When hexagonal barium platinate (space group P63mc) (at 300 K) is calculated with r2SCAN meta-GGA, the median velocity of phonons carrying heat along the worst-conducting direction is 1.5 km s⁻¹ and the κ-weighted median phonon lifetime for transport along the least conductive direction is 8.5 ps. When AuAsSe (space group Cm) (at 300 K) is calculated with r2SCAN+rVV10, the median velocity of phonons carrying heat along the worst-conducting direction is 0.74 km s⁻¹ and the κ-weighted median phonon lifetime for transport along the least conductive direction is 26 ps. When rhombohedral germanium phosphide (space group R-3m) (at 300 K) is calculated with r2SCAN+rVV10, the median velocity of phonons carrying heat along the worst-conducting direction is 1.9 km s⁻¹ and the κ-weighted median phonon lifetime for transport along the least conductive direction is 460 ps. When O3-sodium cobalt oxide (at 300 K) is calculated with r2SCAN+U, the median velocity of phonons carrying heat along the worst-conducting direction is 2.7 km s⁻¹ and the κ-weighted median phonon lifetime for transport along the least conductive direction is 16 ps. When orthorhombic Gd(SeO3)Cl (space group Pnma) (at 300 K) is calculated with r2SCAN meta-GGA, the median phonon group velocity (heat-carrying modes, κ_max direction) is 2.2 km s⁻¹ and the median phonon lifetime (heat-carrying modes, κ_max direction) is 5.6 ps. When hexagonal SrCoOSe (space group P63mc) (at 600 K) is calculated with r2SCAN meta-GGA, the median velocity of phonons carrying heat along the worst-conducting direction is 1.8 km s⁻¹ and the κ-weighted median phonon lifetime for transport along the least conductive direction is 5.3 ps. We ran r2SCAN+rVV10 on monoclinic GeSi2As3 (space group C2/m) (at 600 K) and found that its median phonon group velocity (heat-carrying modes, κ_max direction) is 2.2 km s⁻¹ and its median phonon lifetime (heat-carrying modes, κ_max direction) is 18 ps. When tetragonal Cr2TiO4 (space group I41/amd) (at 300 K) is calculated with r2SCAN+U, the median velocity of phonons carrying heat along the worst-conducting direction is 1.3 km s⁻¹ and the κ-weighted median phonon lifetime for transport along the least conductive direction is 9.2 ps. When rhombohedral KPrS2 (space group R-3m) (at 300 K) is calculated with r2SCAN+rVV10, the median phonon group velocity (heat-carrying modes, κ_max direction) is 1.7 km s⁻¹ and the median phonon lifetime (heat-carrying modes, κ_max direction) is 9.0 ps. When orthorhombic NaAlP2S6 (space group Fdd2) (at 300 K) is calculated with r2SCAN meta-GGA, the median velocity of phonons carrying heat along the worst-conducting direction is 1.6 km s⁻¹ and the κ-weighted median phonon lifetime for transport along the least conductive direction is 8.9 ps. We ran r2SCAN+U+rVV10 on rhombohedral MgNi3F8 (space group R-3m) (at 600 K) and found that its median phonon group velocity (heat-carrying modes, κ_max direction) is 2.7 km s⁻¹ and its median phonon lifetime (heat-carrying modes, κ_max direction) is 2.5 ps. We ran r2SCAN+rVV10 on AuAl5Te8 (space group P-42m) (at 300 K) and found that its median phonon group velocity (heat-carrying modes, κ_max direction) is 1.0 km s⁻¹ and its median phonon lifetime (heat-carrying modes, κ_max direction) is 7.4 ps. When monoclinic Ca2MnInO5 (space group P21) (at 300 K) is calculated with r2SCAN+U, the median phonon group velocity (heat-carrying modes, κ_max direction) is 2.2 km s⁻¹ and the median phonon lifetime (heat-carrying modes, κ_max direction) is 1.6 ps. We ran r2SCAN meta-GGA on triclinic CuV3O8 (space group P-1) (at 300 K) and found that its median velocity of phonons carrying heat along the worst-conducting direction is 1.8 km s⁻¹ and its κ-weighted median phonon lifetime for transport along the least conductive direction is 6.7 ps. When ThTe2I2 (space group C2/m) (at 300 K) is calculated with r2SCAN+rVV10, the median phonon group velocity (heat-carrying modes, κ_max direction) is 1.1 km s⁻¹ and the median phonon lifetime (heat-carrying modes, κ_max direction) is 21 ps. We ran r2SCAN meta-GGA on orthorhombic Ca2ZrS4 (space group Pbam) (at 300 K) and found that its median velocity of phonons carrying heat along the worst-conducting direction is 2.2 km s⁻¹ and its κ-weighted median phonon lifetime for transport along the least conductive direction is 6.7 ps.